Crystal & Space group & Case & Theory & Remark & Result \\
\hline
ThNiSn & F$\bar{4}$3m, No. 216 & - & HSE & - & electronic dielectric constant 24.0; refractive index n 4.90; birefringence δ 0.000; normal-incidence reflectivity from ε$_{∞}$ 0.437; optical polarizability 14.9 Å³ per formula unit \\
CaYO(BO$_{3}$) & Pnma, No. 62 & absolute temperature 300 K & r²SCAN & - & frequency below which phonons contribute 50% of κ$_{L}$ 77 cm⁻¹; frequency below which phonons contribute 90% of κ$_{L}$ 224 cm⁻¹ \\
SrCuScSe$_{2}$S & Cmcm, No. 63 & holes & r2SCAN with spin–orbit coupling & The undoped crystal's own electrons and holes change the coefficient by 10 μV/K or more up to 10¹⁸ per cm³ at 900 K, and the second set's often at heavier doping and lower temperature too. Those values hang on the gap, and on giving electrons and holes the same relaxation time. r2SCAN usually makes a gap too narrow. HSE06 gives these bands a gap of 1.57 eV & Seebeck coefficient (1e+18 cm⁻³ doping, 300 K) 444 uV/K; Seebeck coefficient (1e+19 cm⁻³ doping, 300 K) 253 uV/K; Seebeck coefficient (1e+20 cm⁻³ doping, 300 K) 104 uV/K; Seebeck coefficient (1e+21 cm⁻³ doping, 300 K) 51 uV/K \\
CaWON$_{2}$ & P1, No. 1 & - & r²SCAN & signs depend on the cell's orientation & NLO coefficient d14 12.4 pm/V; NLO coefficient d12 9.03 pm/V; NLO coefficient d16 7.58 pm/V; NLO coefficient d13 7.49 pm/V \\
filled skutterudite ThOs$_{4}$As$_{12}$ & - & electrons & HSE06 with spin–orbit coupling & - & Seebeck coefficient (1e+18 cm⁻³ doping, 900 K) 132 uV/K; Seebeck coefficient (1e+19 cm⁻³ doping, 900 K) -368 uV/K; Seebeck coefficient (1e+20 cm⁻³ doping, 900 K) -373 uV/K; Seebeck coefficient (1e+21 cm⁻³ doping, 900 K) -185 uV/K \\
Ba3MnUS6 & R-3c & - & r2SCAN+rVV10 & - & phonon cutoff frequency 319 cm⁻¹; average phonon frequency 160 cm⁻¹; θ$_{D}$ (from mean phonon frequency) 308 K; widest phononic band gap 11 cm⁻¹; energy of zero-point lattice vibrations 29.8 meV per atom; isochoric specific heat capacity (298 K) 0.288 kJ/(kg K) \\
MnTi(PO$_{4}$)$_{2}$ & P2$_{1}$/m, No. 11 & - & r2SCAN+U & without LO-TO splitting & maximum zone-center phonon frequency (no LO-TO splitting) 1262 cm⁻¹ \\
WZ gallium(III) arsenide & - & electrons & HSE06 with spin–orbit coupling & - & Seebeck coefficient (1e+18 cm⁻³ doping, 900 K) -507 uV/K; Seebeck coefficient (1e+19 cm⁻³ doping, 900 K) -325 uV/K; Seebeck coefficient (1e+20 cm⁻³ doping, 900 K) -201 uV/K \\